Calculated properties

According to rev-vdW-DF2, the reaction [CH3][N]1[Si]2[N]([CH3])[C]12[CH3]* → cyclo[C(CH3)N(CH3)SiN(CH3)]* on Ni/Si-terminated NiSi(010) (axes b < a < c) (remark: further bonds break past the saddle) has a Si-C bond length in the transition state (breaking bond) of 2.57 angstrom, an absolute value of the transition-state imaginary frequency, frozen slab of 84 cm-1, a transition-state net Bader charge of the adsorbate of 0.28 e and an E_ZPE(TS) − E_ZPE(IS) of -0.02 eV.